DFT results

ordered Pb2CdSe1.5S1.5 in C2, no. 5; DFT (LDA) (remark: doubtful: it includes the strain energy of another functional's geometry); energy of mixing from Pb2CdS3 and Pb2CdSe3 in the Immm structure 6.336 meV/atom
ordered Pb2CdSe2.5S0.5 in C2/m, no. 12; DFT-HSE06 (remark: doubtful: it includes the strain energy of another functional's geometry); energy of mixing from Pb2CdS3 and Pb2CdSe3 in the Immm structure 1.025 meV/atom